At the r2SCAN meta-GGA level, a freestanding 0.62 nm thick membrane with (111) surface orientation, made of cubic Cu [Fm-3m] (thickness: 3 atomic layers, top-side adsorbate: ordered O at 9 atoms/nm², temperature: 300 K, transport direction: [10-1]) (remark: not checked against measurements; magnetic here, unlike the bulk, perhaps spuriously; functionals differ widely on its moments) shows a ballistic conductance per width of 5.34 G₀/nm, a ballistic conductance per cross-sectional area of 0.669 ×10¹⁵ S/m², a ratio to the bulk's ballistic conductance per area of 0.569, a ratio to the bulk's conductivity (at the same constant relaxation time) of 0.336, a share of the ballistic conductance in the majority spin channel of 54 % and a ratio to the clean film's ballistic conductance (along the same crystal direction) of 0.513. At the detailed balance with unit sticking on RPBE//rev-vdW-DF2 level, C2H2 adsorbed on Al-terminated γ-TiAl(110) (remark: the same calculation in rev-vdW-DF2 missed its lab check on binding energies) shows a log10 of the desorption rate constant in s⁻¹ (200 °C) of -2.7, a log10 of the desorption rate constant in s⁻¹ (300 °C) of 0.7 and a log10 of the desorption rate constant in s⁻¹ (400 °C) of 3.1. At the DD-r²SCAN level, gold incorporated on the gallium sublattice (Au_{Ga}) in monoclinic indium gallium zinc oxide InGaZnO4 [P2/m] (ordered-cation model, N↑ − N↓ equivalent to 1 μB at q = +1 and 0 μB at q = 0) (remark: from an extrapolated curve; such barriers missed their lab check, and real ones can be far lower) shows a classical capture barrier from the configuration-coordinate curves (hole capture at charge 0) of 0.04 eV. According to transition-state theory on HSE06-D3(BJ)//r²SCAN+rVV10, HfCl4 adsorbed on α-cristobalite SiO2(101) with 4.9 Cl per nm² (1.63 nm² cell, gas at 10 Pa) (remark: not checked against measurements) has a log10 of the equilibrium fractional coverage by the intact molecule, ignoring reactions (250 °C) of -8.6. At the ωB97X-D3(BJ) level, gaseous W(C6H6)(CO)3 (name: (benzene)tricarbonyltungsten) shows a shortest W-C distance (center to ligand) of 1.996 Å, a longest W-C distance (center to ligand) of 2.325 Å, a smallest C-W-C angle of 88 degrees, a largest C-W-C angle of 89 degrees and a C-W-C6H6 angle of 126 degrees. According to r²SCAN-D4//ωB97X-D3(BJ), gaseous SiH2FCl (name: chlorofluorosilane) (remark: not checked against measurements; the ion is at best metastable) has an anion vertical detachment energy of 2.33 eV. According to HSE06-D3(BJ)//r²SCAN+rVV10, the reaction PH3(g) + H* → PH2* + H2(g) (exchange with a surface group; the two bonds swap partners) at a surface Si atom on hydrogen-passivated silicon (001) 2×1 surface at +1.5% strain parallel to the surface (2.44 nm² surface cell) (remark: not checked against measurements) has an adsorption energy before reaction (negative if bound) of -0.34 eV, a reaction energy (from the separated reactants to the separated products) of -0.35 eV, a reaction energy (from the separated reactants to the adsorbed products, before desorption) of -0.40 eV and a desorption energy of the gaseous product of 0.06 eV. At the PBE0-D3(BJ)//ωB97X-D3(BJ) level, the gas-phase ion-pair formation e⁻ + SnMe3(OSiH3) → SnMe2(OSiH3)⁺ + CH3⁻ + e⁻ (remark: not checked against measurements) shows a thermochemical threshold energy at 0 K of 9.63 eV. According to HSE06 hybrid DFT, the hydrogen interstitial (H_{i}) in C-type Y2O3 (charge 0, spin 1/2, about C3 symmetry, nucleus: O with 4 Y at 2.26 to 2.32 Å and 1 H at 2.51 Å, 2.51 Å from the atom with the most spin, mean of 3 alike) (remark: this charge is never the stable one) has an isotropic ¹⁷O hyperfine coupling a of -13.2 MHz, an axial ¹⁷O hyperfine coupling b (A∥ = a + 2b) of -8.56 MHz, a quadrupole coupling eQVzz/h of ¹⁷O of -1.00 MHz, a field-gradient asymmetry η of 0.52, a net spin on the atom (in its Voronoi cell) of 0.048 electrons and a net s spin on the atom (in its PAW sphere) of 0.002 electrons. According to r²SCAN+rVV10, the reaction [C4H9S]* + Ru(dmbd)(CO)3 → [C4H9S]Ru(dmbd)(CO)2* + CO (Ru(dmbd)(CO)3 = tricarbonyl(2,3-dimethylbutadiene)ruthenium) at a full inhibitor layer of butanethiol (bound by BuSH → C4H9S* + ½ H2; 5.6 per nm²) on bare TiN(100) slab (1.78 nm² supercell) (remark: not checked against measurements; from a constrained structure, not a true saddle; the reference layer relaxed to a lower form) has a transition-state energy (relative to the separated reactants) of 4.68 eV. According to RPBE//r²SCAN+rVV10, the reaction AsH3(g) + H* → AsH2* + H2(g) (exchange with a surface group; the two bonds swap partners) at a surface Ge atom next to Ge on H-covered Si(001)-2×1 (2.36 nm² surface cell) (remark: not checked against measurements) has an activation barrier (from the adsorbed state) of 1.71 eV, a transition-state energy (relative to the separated reactants) of 1.88 eV, a reverse barrier (from the adsorbed products) of 1.99 eV and an overall barrier (largest rise from any state to a later one, desorption included) of 1.88 eV. At the r²SCAN+rVV10 level, AlMe2(OiPr) adsorbed on bare monoclinic ZrO2(-111) (undissociated, 0.75 molecules/nm²) shows a net Bader charge on the adsorbate of 0.12 e and a vacuum level shift on adsorption of -0.37 eV. At the r²SCAN + Landauer transport level, S substituting for Ru at the Σ3 (112)[1-10] symmetric tilt grain boundary in CsCl-type RuAl (1.15 solute atoms per nm²) (remark: this method missed its lab check on pure metals' clean boundaries; may not be converged) shows a specific resistance added to the clean boundary's of 0.263 fΩ m², a specific resistance of 0.918 fΩ m², a mean electron reflection probability of 55.6 % and a Landauer conductance per area of 0.6049 ×10¹⁵ S/m². At the rev-vdW-DF2//r²SCAN+rVV10 level, the reaction HfCl4 → HfCl3* + Cl* at a full inhibitor layer of 1,2,4-triazole (bound by triazole → C2H3N3*; 3.8 per nm²) on Ru(0001) (clean surface) (1.57 nm² supercell) (remark: not checked against measurements; the inhibitors move aside, over an unknown barrier) shows a reaction energy (from the separated reactants to the adsorbed products) of -1.86 eV. At the DFT (PBEsol) level, rock salt Al0.67Sc0.33N with compensating vacancies on 2.08% of the cation sites and compensating vacancies on 2.08% of the N sites (unstressed, disorder represented by a single Al31Sc16N47 quasirandom cell) shows a lattice constant a of 4.222 Å. At the r²SCAN+rVV10 level, polar orthorhombic (Pca21) HfO2 with Y on 6.25% of the cation sites and Nb on 6.25% of the cation sites (biaxially strained (-2%) (001) film, one Hf28Y2Nb2O64 special quasi-random supercell, monodomain state, direction 1 the long axis and direction 3 the polar axis, with P measured from fluorite) shows a clamped-ion piezoelectric constant e33 of 0.67 C/m², an internal-strain part of the piezoelectric constant e33 of -1.49 C/m² and a clamped-ion elastic constant C33 of 465 GPa. At the PBE0-D3(BJ) level, gaseous Co(CO)2(NO)(py) (py: pyridine) shows a Co-C distance (centre to ligand) of 1.798 Å, a shortest Co-N distance (centre to ligand) of 1.686 Å, a longest Co-N distance (centre to ligand) of 2.048 Å, an intrinsic atomic orbital charge on the central Co of 0.75 e and a Bader charge on the central Co of 0.80 e. At the rev-vdW-DF2 level, adsorbed TiF4 on bare W(110) (undissociated, 0.88 molecules/nm²) (remark: the same calculation in r2SCAN+rVV10 missed its lab check) shows an adsorption energy (negative if bound) of -1.84 eV. According to transition-state theory on ωB97M(2)//PBE0-D3(BJ), the gas-phase reaction Zr(NMe2)3(OEt) → Zr(NMe2)3(OH) + C2H4 (remark: not checked against measurements) has a log10 of the high-pressure rate constant in s⁻¹ (200 °C) of -17.8, a log10 of the high-pressure rate constant in s⁻¹ (300 °C) of -12.4 and a log10 of the high-pressure rate constant in s⁻¹ (400 °C) of -8.5. At the ωB97M-V//ωB97X-D3(BJ) level, the gas-phase dissociation AsH2(NMe2)⁻ → AsH(NMe2)⁻ + H (remark: not checked against measurements; the ion is at best metastable) shows a dissociation energy at 0 K of 1.16 eV. According to r²SCAN on HSE06 geometries, a vacancy–hydrogen defect pair (V_{In}–H_{i}) in bixbyite In2O3 [Ia-3] (charge -1, spin 1/2, on the In site with 6 O at a mean 2.19 Å, about C1 symmetry, nucleus: O with 1 H at 2.05 Å and 3 In at 2.14 to 2.15 Å, 2.98 Å from the atom with the most spin) (remark: this charge is never the stable one; in a test radical the isotropic part was over 25% off the all-electron value) has an isotropic ¹⁷O hyperfine coupling a of -7.25 MHz and an axial ¹⁷O hyperfine coupling b (A∥ = a + 2b) of -7.67 MHz. At the r²SCAN + T-matrix and Boltzmann transport level, the lithium interstitial (Li_{i}) in wurtzite BeO (direction-averaged, q = +1, n_def = 1e20 cm⁻³, carrier-phonon scattering not included) (remark: this method missed its lab check on dopants that give free carriers; the defect's scattering is probably a little low) shows a lattice thermal conductivity at 200 K of 425 W/(m K), a lattice thermal conductivity at 400 K of 168 W/(m K) and a lattice thermal conductivity at 600 K of 108 W/(m K). At the RPBE level, diffusion of the Al vacancy along the coincidence interface of Al3Sc(111) with N-terminated WC-type TaN(0001) (surface cell ratio 1:4, misorientation 0°, ε1 = -1.6% and ε2 = -1.6% in TaN) (remark: the same calculation in r2SCAN missed its lab check; an idealized interface) shows a migration barrier (along [10-1]) of 0.99 eV, a migration barrier (along [-12-1]) of 0.99 eV, a migration barrier in the easiest direction minus the bulk's of 0.09 eV and a migration barrier in the easiest direction minus the bulk's, plus the segregation energy of -0.72 eV. According to r2SCAN meta-GGA, wurtzite-type AlN with lanthanum on 25% of the cation sites, filling adjoining basal planes sequentially (no applied stress or strain, modeled with an Al36La12N48 cell) (remark: the same calculation in r2SCAN+rVV10 missed its lab check; the cell is held, and may deform if free) has an optical permittivity perpendicular to c of 6.71 and an optical permittivity along c of 5.59.